Calculated properties

* Al4Sb3Bi in Pmm2: MACE-MPA-0 (machine-learned potential) isotropic shear modulus μ (Hill approximation) 22.61 GPa, Young's modulus E in the Hill approximation 59.25 GPa
* tetragonal HfRuN2 in P4/mmm, No. 123: PET-OMat-S (machine-learned potential) isotropic shear modulus μ (Hill approximation) 122.5 GPa, Young's modulus E in the Hill approximation 318.1 GPa, elastic stiffness coefficient c11 416.0 GPa, elastic stiffness coefficient c12 243.3 GPa, elastic stiffness coefficient c13 117.6 GPa, elastic stiffness coefficient c33 573.9 GPa